DFT results

KLaSe2 (space group P-3m1) was studied in evGW@r2SCAN, where its calculated lowest direct bandgap equals 4.626 eV. Within r²SCAN, V2Cu3 (space group I4/mmm) is found to have a mean atomic volume of 12.1 A^3/atom. Within PBEsol+SOC, Li4HfS4 (space group I-42m) is found to have a mean atomic volume of 21.2 A^3/atom. titanium orthosilicate (space group No. 65) was studied in HISS, where its calculated E_g equals 3.47 eV. baddeleyite-type titania (+1.5% biaxial strain in the (001) plane) was studied in PBEsol+DMFT, where its largest lasting magnetic moment of any d shell in the paramagnetic regime equals 0.016 Bohr magnetons and its largest instantaneous d-electron local moment equals 1.162 Bohr magnetons. Within PBEsol, Hf5TiIn2 (space group C222) is found to have a bulk elastic modulus of 113 GPa. Within r²SCAN, F2 Se1 Sr2 (space group No. 139) (remark: without LO-TO splitting) is found to have a highest Γ-point phonon frequency of 318 cm-1. Ba4 O1 Te3 (space group No. 221) was studied in HSE06, where its directionally averaged hole effective mass (harmonic mean) equals 1.269 m₀.